compound & symmetry & system & theory & result \\
\hline
monoclinic Ag$_{2}$CdSiO$_{4}$ & Pc, no. 7 & - & r²SCAN+rVV10 & modulus of rigidity (G) 13 GPa; Young's modulus 38 GPa \\
tetragonal LaCuSb$_{2}$ & P4/nmm, no. 129 & - & r²SCAN+rVV10 & magnetic moment 0.00 μB per atom \\
rhombohedral Li$_{4}$MgO$_{3}$ & R$\bar{3}$m, no. 166 & - & r2SCAN meta-GGA & E$_{form}$ -2.21 eV atom⁻¹ \\
tetragonal Ba$_{4}$Sb$_{2}$O & P4/nmm, no. 129 & - & r2SCAN meta-GGA & modulus of rigidity (G) 21 GPa; Young's modulus 53 GPa \\
monoclinic KPbBiTeO$_{6}$ & P2, no. 3 & - & r2SCAN meta-GGA & E$_{form}$ -1.36 eV atom⁻¹ \\
monoclinic LaNiN$_{3}$(001) surface & C2/m, no. 12 & no spin & r2SCAN meta-GGA & specific surface energy 0.41 J m⁻² \\
Co8N & Fm-3m & - & r2SCAN meta-GGA & modulus of rigidity (G) 100 GPa; Young's modulus 261 GPa \\
ZnBeO2 & Pca21 & - & r2SCAN meta-GGA & volume per atom 9.0 A^3/atom \\
InTi3N2 & P63/mmc & - & r2SCAN meta-GGA & E$_{form}$ -1.45 eV atom⁻¹ \\
triclinic Sr$_{16}$Ca$_{7}$AlTaW$_{7}$O$_{48}$ & P1, no. 1 & - & r²SCANh & calculated E$_{g}$ 4.18 eV \\
orthorhombic VSbO$_{5}$ & P2$_{1}$2$_{1}$2$_{1}$, no. 19 & - & r²SCAN+U+rVV10 & volume per atom 15.0 A^3/atom \\
cubic La$_{3}$Ga$_{5}$O$_{12}$ (lanthanum gallium garnet) & Ia$\bar{3}$d, no. 230 & - & r2SCAN meta-GGA & bulk modulus 161 GPa \\
hexagonal CoPt$_{2}$Sn$_{3}$ & P6$_{3}$/mmc, no. 194 & - & r2SCAN meta-GGA & modulus of rigidity (G) 53 GPa; Young's modulus 139 GPa \\
triclinic Nb$_{3}$MoTe$_{6}$OF$_{23}$ & P1, no. 1 & - & HSE06 hybrid DFT & calculated smallest direct band-gap energy E$_{g}$,dir 2.52 eV \\
SrBr2 & Pa-3 & (221) surface & r²SCAN+rVV10 & specific surface energy 0.35 J m⁻² \\
rhombohedral Ba$_{6}$V$_{3}$SbO$_{16}$ & R3m, no. 160 & neutral oxygen vacancy, O-rich & r2SCAN meta-GGA & E$_{form}$ 1.98 eV \\
monoclinic PbTiO$_{4}$ & P2$_{1}$/c, no. 14 & - & HSE06 hybrid DFT & calculated smallest direct band-gap energy E$_{g}$,dir 2.47 eV; calculated SOC-corrected band gap 2.29 eV \\
rhombohedral Tl$_{2}$Pb$_{2}$Te$_{3}$ & R$\bar{3}$m, no. 166 & - & r2SCAN meta-GGA & calculated smallest direct band-gap energy E$_{g}$,dir 0.90 eV \\
orthorhombic La$_{2}$Zn$_{2}$O$_{5}$ & Pnma, no. 62 & - & r²SCAN+U & modulus of rigidity (G) 43 GPa; Young's modulus 116 GPa \\
triclinic Sr$_{16}$CuCo$_{7}$Mo$_{8}$O$_{48}$ & P$\bar{1}$, no. 2 & - & r²SCAN+U & E$_{form}$ -2.48 eV atom⁻¹ \\
hexagonal Ba$_{7}$H$_{12}$F$_{2}$ & P$\bar{6}$, no. 174 & - & r2SCAN meta-GGA & magnetic moment 0.00 μB per atom \\
hexagonal WOs$_{3}$Ir$_{3}$(11$\bar{2}$0) surface & P6$_{3}$/m, no. 176 & - & r2SCAN meta-GGA & specific surface energy 3.71 J m⁻² \\
orthorhombic ScTaBC & Cmcm, no. 63 & - & r2SCAN meta-GGA & volume per atom 12.3 A^3/atom \\
Y2BiO & P4/nmm & - & r2SCAN meta-GGA & calculated E$_{g}$ 0.00 eV \\